Calculated properties

According to PET-OMat-S (machine-learned potential), a LaNiBN(001) slab [P4/nmm, no. 129] (14.7 Å thin film) has a surface energy σ of 0.74 J m-2.
According to r²SCAN, In2TeSe [P4/mmm, no. 123] (remark: without LO-TO splitting) has a highest Γ-point phonon frequency of 135 cm-1.
According to LDA, the point defect Ta_{Nb} (site 1 of 5) in NbSiC2 [Pm, no. 6] (20% Ta doping) has a density of states within about 0.4 eV of the Fermi energy of 0.325 states/eV per atom.
According to HSE06, a NbVO5(010) slab [Cm, no. 8] (9.3 Å thin film) has an EA of 4.71 eV.